{"compound": "I41/amd GdVO4(110) on P21/c Ba3P14(010)", "method": "r2SCAN+rVV10", "ideal work of separation (W_sep) [J m-2]": 0.62, "shortest nearest-neighbour distance across the interface [Å]": 2.56, "potential step due to the interface dipole [eV]": -0.55}
{"compound": "YPO₄ (100) [I4₁/amd] deposited on HfPdSn (110) [F4̄3m]", "method": "r2SCAN+rVV10", "ideal work of separation (W_sep) [J m-2]": 1.83, "shortest nearest-neighbour distance across the interface [Å]": 2.06, "potential step due to the interface dipole [eV]": -0.53}
{"compound": "ZnO (101̄0) [P6₃mc] deposited on 4H SiC (112̄0)", "method": "r2SCAN+rVV10", "ideal work of separation (W_sep) [J m-2]": 2.80, "shortest nearest-neighbour distance across the interface [Å]": 1.70, "potential step due to the interface dipole [eV]": -1.37}
{"compound": "Bi₂Te₃ (0001) [R3̄m] deposited on WSe₂ (0001) [P6₃/mmc]", "method": "r2SCAN+rVV10", "ideal work of separation (W_sep) [J m-2]": 0.27, "shortest nearest-neighbour distance across the interface [Å]": 3.61, "potential step due to the interface dipole [eV]": 0.02}
{"compound": "NiAl (110)/Ta₂B (101) interface", "method": "r2SCAN+rVV10", "separation work [J m-2]": 3.99, "metal–substrate work of adhesion W_a (not exceeding 2σ_metal) [J m-2]": 3.99, "wetting angle [°]": 6, "metal–substrate distance [Å]": 1.81}
{"compound": "TaRu (101) [P4/mmm] deposited on YPt₂ (110) [Fd3̄m]", "method": "r2SCAN+rVV10", "ideal work of separation (W_sep) [J m-2]": 3.84, "shortest nearest-neighbour distance across the interface [Å]": 2.47, "contact potential difference Φ(film) − Φ(substrate) [eV]": 0.19}
{"compound": "P63/mmc Co(0001) on I4/mcm Cr5B3(101)", "method": "r2SCAN+rVV10", "ideal work of separation (W_sep) [J m-2]": 5.49, "shortest nearest-neighbour distance across the interface [Å]": 2.01, "contact potential difference Φ(film) − Φ(substrate) [eV]": 0.35}
{"compound": "TaNi₃ (010) [Pmmn] deposited on Li₂S (111) [Fm3̄m]", "method": "r2SCAN+rVV10", "remark": "this method failed a lab check: work of separation", "ideal work of separation (W_sep) [J m-2]": 1.31}
{"compound": "RuO₂ (100) [P4₂/mnm] deposited on SmRh (110) [Pm3̄m]", "method": "r2SCAN+rVV10", "ideal work of separation (W_sep) [J m-2]": 3.47, "shortest nearest-neighbour distance across the interface [Å]": 2.10, "contact potential difference Φ(film) − Φ(substrate) [eV]": 2.39}
{"compound": "Pm-3m PrCd(100) on I4/mmm SrO2(001)", "method": "r2SCAN+rVV10", "remark": "this method failed a lab check: work of separation", "ideal work of separation (W_sep) [J m-2]": 7.42}
{"compound": "LuS (100) [Fm3̄m] deposited on TaBO₄ (110) [I4₁/amd]", "method": "r2SCAN+rVV10", "remark": "this method failed a lab check: work of separation", "ideal work of separation (W_sep) [J m-2]": 1.60}
{"compound": "NaO (101̄0) [P6̄2m] deposited on SrO (100) [Fm3̄m]", "method": "r2SCAN+rVV10", "ideal work of separation (W_sep) [J m-2]": 0.99, "shortest nearest-neighbour distance across the interface [Å]": 2.27, "potential step due to the interface dipole [eV]": -0.63}
{"compound": "R-3m KLaTe2(10-14) on Cmcm CsCuO(100)", "method": "r2SCAN+rVV10", "ideal work of separation (W_sep) [J m-2]": 0.76, "shortest nearest-neighbour distance across the interface [Å]": 2.20, "potential step due to the interface dipole [eV]": 1.71}
{"compound": "I4/m Ta4N5(001) on P63/mmc MnTe(11-20)", "method": "r2SCAN+rVV10", "remark": "this method failed a lab check: work of separation", "ideal work of separation (W_sep) [J m-2]": 0.98}
{"compound": "InSb (110) [F4̄3m] deposited on InGaSb₂ (100) [P4̄m2] [zincblende (110)]", "method": "r2SCAN+rVV10", "ideal work of adhesion [J m-2]": 1.18, "smallest atom-to-atom distance between the two slabs [Å]": 2.65, "interface dipole barrier [eV]": -0.15}
{"compound": "MoP₂ (010) [Cmc2₁] deposited on GaTe (201̄) [C2/m]", "method": "r2SCAN+rVV10", "remark": "this method failed a lab check: work of separation", "ideal work of separation (W_sep) [J m-2]": 0.25}
{"compound": "BaTiO₃ (100) [P4mm] deposited on ZnS (101̄0) [P6₃mc] [4H polytype]", "method": "r2SCAN+rVV10", "ideal work of separation (W_sep) [J m-2]": 0.89, "shortest nearest-neighbour distance across the interface [Å]": 1.89, "potential step due to the interface dipole [eV]": -2.62}
{"compound": "CuI (112̄0) [P6₃mc] deposited on Sc₂O₃ (100) [Ia3̄]", "method": "r2SCAN+rVV10", "ideal work of separation (W_sep) [J m-2]": 0.91, "shortest nearest-neighbour distance across the interface [Å]": 1.87, "potential step due to the interface dipole [eV]": 1.23}
{"compound": "F-43m ZnSe(110) on P21/m Bi2In4S9(001)", "method": "r2SCAN+rVV10", "ideal work of separation (W_sep) [J m-2]": 0.75, "shortest nearest-neighbour distance across the interface [Å]": 2.32, "potential step due to the interface dipole [eV]": 0.22}
{"compound": "Ta₂GaC (0001) [P6₃/mmc] deposited on Ti₅Si₃ (101̄0) [P6₃/mcm]", "method": "r2SCAN+rVV10", "ideal work of separation (W_sep) [J m-2]": 5.01, "shortest nearest-neighbour distance across the interface [Å]": 2.57, "contact potential difference Φ(film) − Φ(substrate) [eV]": 0.56}
{"compound": "GeO₂ (101̄0) [P3₁21] deposited on PbZrO₃ (011) [Pbam]", "method": "r2SCAN+rVV10", "ideal work of separation (W_sep) [J m-2]": 1.92, "shortest nearest-neighbour distance across the interface [Å]": 1.72, "potential step due to the interface dipole [eV]": 1.07}
{"compound": "Cu(111) on RuO2(110) (rutile structure)", "method": "r2SCAN+rVV10", "separation work [J m-2]": 1.95, "metal–substrate work of adhesion W_a (not exceeding 2σ_metal) [J m-2]": 1.95, "wetting angle [°]": 87, "metal–substrate distance [Å]": 1.44}
{"compound": "FeNi (001) [P4/mmm] deposited on ZnP₂ (001) [P4₃2₁2]", "method": "r2SCAN+rVV10", "remark": "this method failed a lab check: work of separation", "ideal work of separation (W_sep) [J m-2]": 2.63}
{"compound": "ZnAl₂O₄ (110) [Fd3̄m] deposited on GaN (110) [F4̄3m]", "method": "r2SCAN+rVV10", "ideal work of separation (W_sep) [J m-2]": 1.84, "shortest nearest-neighbour distance across the interface [Å]": 1.85, "potential step due to the interface dipole [eV]": -0.36}
{"compound": "OsAs₂ (101) [Pnnm] deposited on InGaAs₂ (100) [P4̄m2] [zincblende (110)]", "method": "r2SCAN+rVV10", "ideal work of separation (W_sep) [J m-2]": 1.54, "shortest nearest-neighbour distance across the interface [Å]": 2.44, "potential step due to the interface dipole [eV]": 0.19}
{"compound": "FeNi₃ (110) [Pm3̄m] deposited on BeSe (110) [F4̄3m]", "method": "r2SCAN+rVV10", "remark": "this method failed a lab check: work of separation", "ideal work of separation (W_sep) [J m-2]": 1.72}
{"compound": "ZnGeP₂ (110) [I4̄2d] deposited on Ga₂AsP (112) [P4̄m2] [zincblende (110)], coincidence cell 3", "method": "r2SCAN+rVV10", "ideal work of adhesion [J m-2]": 1.91, "smallest atom-to-atom distance between the two slabs [Å]": 2.34, "interface dipole barrier [eV]": 0.15}
{"compound": "InGaO₃ (0001) [P6₃/mmc] deposited on InSe (0001) [P6̄m2]", "method": "r2SCAN+rVV10", "ideal work of separation (W_sep) [J m-2]": 0.29, "shortest nearest-neighbour distance across the interface [Å]": 3.04, "potential step due to the interface dipole [eV]": 0.61}
{"compound": "Ca₃AsN (100) [Pnma] deposited on MgGeP₂ (110) [I4̄2d]", "method": "r2SCAN+rVV10", "ideal work of separation (W_sep) [J m-2]": 1.47, "shortest nearest-neighbour distance across the interface [Å]": 1.85, "potential step due to the interface dipole [eV]": -2.86}
{"compound": "Sb (0001)/WSi-terminated W₅Si₃ (110) interface", "method": "r2SCAN+rVV10", "separation work [J m-2]": 2.20, "metal–substrate work of adhesion W_a (not exceeding 2σ_metal) [J m-2]": 0.60, "wetting angle [°]": 0, "metal–substrate distance [Å]": 1.62}
{"compound": "Nb₃Pt (100) [Pm3̄n] deposited on In (001) [I4/mmm]", "method": "r2SCAN+rVV10", "ideal work of separation (W_sep) [J m-2]": 2.86, "shortest nearest-neighbour distance across the interface [Å]": 2.69, "contact potential difference Φ(film) − Φ(substrate) [eV]": -0.12}
{"compound": "Cu (100) [Fm3̄m] deposited on AgIn₅Se₈ (001) [P4̄2m]", "method": "r2SCAN+rVV10", "remark": "this method failed a lab check: work of separation", "ideal work of separation (W_sep) [J m-2]": 1.22}